DFT results

| compound | space group | case | theory | result | measured |
|---|---|---|---|---|---|
| Pb₂HfZrO₆ | I4mm, no. 107 | (110) in-plane biaxial strain of +2% | r2SCAN | calculated E_gap 2.60 eV | - |
| HfCrN₂ | Pmm2, no. 25 | - | PBE | V/N 10.1 Å^3/atom | - |
| ZrSeTe | - | ultrathin sheet, +2% in-plane uniaxial strain perpendicular to the shortest lattice vector | r2SCAN | density of states within about 0.2 eV of the Fermi energy 0.161 states/eV per atom | - |
| ordered Sn₀.₅Ge₀.₅ | Cm, no. 8 | (001) in-plane biaxial strain of -0.5% | GFN1-xTB (tight binding) | V/N 20.4 Å^3/atom | - |
| YScAlN3 | Amm2 | - | PBEsol | a-axis lattice constant 4.512 angstrom; lattice constant b 4.540 angstrom; c 13.81 angstrom; density 4.761 g/cm³; mean NN distance 2.128 angstrom | - |
| BiCrO₃ (bismuth chromite) | R32, no. 155 | uniaxial strain ∥ [0001]: -2% | PBE0 | net spin moment 0.60 μ_B/atom | unstrained BiCrO3 (C2/c): saturation moment per atom 0.01 μB (in a saturating field, approximate weak net moment of antiferromagnet, below 120 K) |
| ordered Si₀.₂₅Ge₀.₇₅ | P4̄m2, no. 115 | (001) in-plane biaxial strain of +3.6% | r2SCAN | V/N 23.1 Å^3/atom | - |
| HfMoN₂ | P6̄, no. 174 | - | PET-OMat-S (machine-learned potential) | shear modulus (VRH average) 134.3 GPa; polycrystalline Young's modulus (Hill) 346.3 GPa; second-order elastic constant C11 430.4 GPa; second-order elastic constant C12 221.5 GPa; second-order elastic constant C13 154.7 GPa; second-order elastic constant C33 543.2 GPa | - |